| Crystal | Space group | Case | Functional | Shortest nitrogen-titanium distance [Å] | Shortest nitrogen-carbon distance [Å] |
|---|---|---|---|---|---|
| TiC | Fm-3m | interstitial N, another low site, N takes a site of C and pushes that atom out, N next to 6 Ti and 1 C, host C displaced off the lattice sites, 0.17 Å from the nearest ideal C site | DFT (r2SCAN) | 2.08 | 2.47 |